## 4H-silicon carbide (P6₃mc, No. 186), substitutional boron on the carbon site, 4H polytype, charge -1, C3v symmetry
PBEsol at r2SCAN's lattice results
interatomic distance d_B–Si from the defect B, averaged over 4 adjacent Si atoms: 1.909 angstrom

## diamond cubic Si (Fd-3m), B on Si's site next to interstitial Li, charge 0, C3v symmetry
HSE06 at r2SCAN's lattice results
⟨d(B–Si)⟩ (defect B, 4 neighbors, 64-site cell, 1 k-point): 2.126 angstrom
Li-B bond distance at the defect in the 64-site cell with one k-point: 2.207 angstrom